Calculated properties

Calculations on a surface Zr atom (bonded to 5 O, and to S of the adsorbate; 0.8 Å below the adsorbate-free surface's top heavy atom) beside reacted EtSH (split into C2H5S (on Zr) and H (on O)) on clean monoclinic ZrO2(001) surface (surface coverage 0.93 nm⁻²) with HSE06 ΔSCF on r2SCAN+rVV10 geometries (remark: its lab check passed, but had no case like this; the surface is metastable, as it has a lower form; its calibration, in a metal, may not carry over; other products may be lower; less sure for a transition metal in a compound) yield a Zr 3d5/2 BE (vs. E_vac of the adsorbate-free surface, one-point calibration to experiment) of 187.06 eV.